At the PET-OMAD-S+D3(BJ) (machine-learned potential) level, Br incorporated on the S sublattice (next to 2 Sn and 1 Zr) in ZrSnS₄ in P2/m (substitution level 1/16) shows a substitution energy of -0.66 eV.
According to PET-MAD-S 1.6+D3(BJ) (machine-learned potential), Se substituting for Sb (site 3 of 6) in InAlSb2 in P3m1 (1 in 18) has a substitution energy of -0.58 eV.